Calculated properties

Q: What does ωB97M-V/SMD//B3LYP-D4 with 12 explicit outer waters give for [Ba(NH3)(OH)(H2O)5]+ in water (capped-octahedral coordination, spin singlet)?
A: The net intrinsic atomic orbital charge of the outer-sphere water molecules is 0.19 e.

Task: estimate the DFT-LDA result for Zr-substituted perovskite PbTiO3 (2 Zr on Ti sites per 8 formula units) (single quasirandom supercell, fully relaxed at zero pressure, P4mm phase, pseudocubic lattice parameters a ≤ b ≤ c) (remark: not checked against measurements; functionals give different forms of the perovskite cell).
Answer: a-axis length 3.900 Å, b lattice parameter 3.900 Å, unit-cell dimension c 4.177 Å, cell volume per formula unit 63.52 Å^3 and ⟨B–X–B⟩ angle (B = octahedral cation, X = bridging anion) 166.4 °